Calculated properties

According to GGA-PBEsol, MgSbS2Br [C2/m] has a lowest optical phonon at the zone centre (negative if imaginary) of 45.77 cm⁻¹, a mean electronic relative permittivity of 7.544 and a long-wavelength refractive index (mean over directions) of 2.747.
According to PET-OMat-S (machine-learned potential), RbNaAsH [P3m1] has an elastic constant C44 of 5.10 GPa, a Poisson's ratio (Hill average) of 0.261, a longitudinal speed of sound in a polycrystal of 2.930 km/s, a transverse speed of sound in a polycrystal of 1.666 km/s and an elastic Debye temperature of 182.3 K.